crystal, symmetry, case, theory, remark, result
the aqueous cleavage of the Mo-O bond of MoO2(OH)-OMoO2OH (a cluster model of MoO3) by H2O2 (keeping its O-O bond), -, "3 further explicit waters, etchant at 1 mol/L, a path on which the metal first binds the new group", PBE0-D3(BJ)/SMD//B3LYP-D4, "this method missed its lab check; includes the metal's uptake of water; the metal may hold too few waters; forms with a further bridge, which can be much lower, were left out", "Gibbs energy of the reactant complex relative to the separated reactants (25 °C) -9.8 kJ/mol; Gibbs energy of the first intermediate relative to the separated reactants (with the bond whole and a new group other than water on the metal, 25 °C) 15.7 kJ/mol; Gibbs energy of the second intermediate relative to the separated reactants (with the bond whole and a new group other than water on the metal, 25 °C) 17.2 kJ/mol; Gibbs energy of the third transition state relative to the separated reactants (Mo-O breaks, 25 °C) 36.1 kJ/mol; Gibbs energy of the product complex relative to the separated reactants (25 °C) 7.4 kJ/mol"
"Cu(100), with half a layer of Cl in fourfold hollows (c(2×2))", -, "reaction BuSH → SBu* + H* (by S-H scission, on the surface's metal atoms; BuSH = butanethiol), surface cell area 1.01 nm², p = 10 Pa", transition-state theory on rev-vdW-DF2//r2SCAN+rVV10, this method missed its lab check on sticking probabilities; other bonds change too; with estimated vibrations, log10 of the rate constant of the reaction from the adsorbed state in s⁻¹ (250 °C) -3.3
atomic H adsorbed on α-cristobalite SiO2(101) with 4.9 OCH3 per nm², -, coverage 0.61 per nm², rev-vdW-DF2//r2SCAN+rVV10, "not checked against measurements; at best metastable, as a reacted form is lower in r2SCAN+rVV10", adsorption energy (negative if bound) -0.08 eV; adsorption energy (against half a free H2 molecule) 2.35 eV
Nb2N, P-31m, "dissolved Si, rich limits set by the pure elements or spontaneous vacancies, ignoring other compounds", PBEsol on r2SCAN geometries, the same calculation in r2SCAN missed its lab check, "equilibrium activation energy of diffusion by Nb vacancies, from its most stable site (Nb-rich) 6.45 eV; equilibrium activation energy of diffusion by Nb vacancies, from its most stable site (N-rich) 3.93 eV"
porous organosilicate glass (SiCOH) with two methyl groups to three Si (modelled as Si27C18O45H54), -, "one CH4 molecule, at one cell's lowest site, centred 2.55 Å from the nearest atom of the undisturbed glass, closest contact H to H 2.34 Å", rev-vdW-DF2 on r2SCAN+rVV10 geometries, not checked against measurements; the glass is a bond-switching model, "solution energy (from the free gas, negative if bound) -0.19 eV"
surface dissociation step CH3* + * → CH2* + H* on Co/Si-terminated CoSi(100), -, -, harmonic transition-state theory on r2SCAN+rVV10//rev-vdW-DF2, the same calculation in rev-vdW-DF2 missed its lab check on barriers; the slab's lower magnetic state isn't used, "log10 of the forward rate constant in s⁻¹ (200 °C) 7.9; log10 of the forward rate constant in s⁻¹ (300 °C) 8.8; log10 of the forward rate constant in s⁻¹ (400 °C) 9.4; log10 of the backward rate constant in s⁻¹ (300 °C, per site at unit coverages) 12.7"
splitting of CH2OH* into CH2* and OH* on the TaSi2(10-12) surface with silicon as the outermost layer, -, -, r2SCAN+rVV10//rev-vdW-DF2, not checked against measurements; the surface itself rearranges, reaction energy (each species adsorbed separately) -1.31 eV
rutile SnO2, -, "Sn vacancy neighboring a F-on-O substitution (VSn–FO), charge -2, spin 1/2, about C1 symmetry, nucleus: Sn with 6 O at 2.03 to 2.07 Å, 3.95 Å from the atom with the most spin", r2SCAN on HSE06 geometries, the isotropic part lacks core polarization, isotropic ¹¹⁹Sn hyperfine coupling a 31.8 MHz; axial ¹¹⁹Sn hyperfine coupling b (A∥ = a + 2b) -0.36 MHz